formula & symmetry & system & functional & computed first bright exciton energy (based on the G0W0 gap) [eV] \\
\hline
KZr2(AsO4)3 & R-3c & gap: G0W0 & the Bethe-Salpeter equation (on r2SCAN's bands, from G0W0's gap) & 6.32 \\